First-principles data

compound & symmetry & system & functional & volume [A^3/atom] \\
\hline
Ag$_{5}$Al$_{2}$ & I4/mmm & external pressure of 7.5 GPa & HSE03 & 15.8 \\